First-principles data

| crystal | symmetry | system | theory | remark | electronic DOS in a window of about ±0.2 eV centered on the Fermi energy [states/eV per atom] |
|---|---|---|---|---|---|
| NbPd8 intermetallic | I4/mmm, no. 139 | (100) surface, 4.1-Å-thick slab | DFT-HSE06 | - | 0.539 |
| TaRh2Al | P4/mmm | (110) surface, 4.1 Å film | DFT (LDA) | - | 0.701 |
| CuGe2As3 | Imm2, no. 44 | - | r2SCAN-L | - | 0.101 |
| BaCuSn2 intermetallic | Cmcm, no. 63 | (001) surface, 6.9-Å-thick slab | DFT (LDA) | - | 0.816 |
| HfPdCu | I4mm | (110) surface, 14.3 Å film | BEEF-vdW | doubtful | 0.481 |
| Ag3Cu2Al3 intermetallic | R3m, no. 160 | (11-20) surface, 7.1-Å-thick slab | DFT (LDA) | doubtful | 0.327 |
| La3Pd2Si2N3 | I4/mmm, no. 139 | (100) surface, 7.7-Å-thick slab | DFT-HSE06 | - | 0.389 |
| calcium platinum gallium silicide CaPt2GaSi | P4/nmm, no. 129 | (100) surface, 4.1-Å-thick slab | HSE12s | doubtful | 0.421 |